Simulation summary

r2SCAN gives the O-doped (101̄2)[12̄10] symmetric tilt GB in hcp Ti (one solute atom per 0.81 nm²) (remark: only its sign was checked against measurements; the host has moments that may be an artifact) a Rice-Wang change in cleavage work per impurity atom (negative when embrittling), impurity at its minimum-energy site on either cleaved surface of 0.04 eV and a change in ideal work of separation per area, solute in its most stable free-surface site on either side of 0.01 J m-2.

r2SCAN predicts that cleavage on the (10-10) plane of AlN (space group P63mc) (wurtzite structure) (remark: this method missed its lab check; leaves out plastic flow and lattice trapping) has an ideally brittle (Griffith) mode I toughness, minimised over crack front orientation of 1.32 MPa m^0.5 and a highest mode-I Griffith critical stress intensity K_G among all crack-front directions of 1.33 MPa m^0.5.